Computed values

PBEsol+DMFT gives RhMn<sub>2</sub>B<sub>2</sub> (Cmmm) ([010]–[001] shear strain: +1.5%) a largest lasting moment of a d shell in the paramagnet of 2.369 μB and a largest instantaneous moment of a d shell of 2.884 μB. QSGW gives TaAlBa<sub>2</sub>O<sub>6</sub> (Fm-3m) (lattice parameters set to Sr<sub>2</sub>AlTaO<sub>6</sub> values) a calculated smallest direct gap of 6.407 eV. BLYP predicts that NbZr<sub>6</sub> (R-3) has a density of states within about 0.2 eV of the Fermi level of 1.408 states/eV per atom. PET-OMat-S (machine-learned potential) predicts that CrTi<sub>2</sub>N (P-3m1) has a volume of 12.5 Å³ per atom.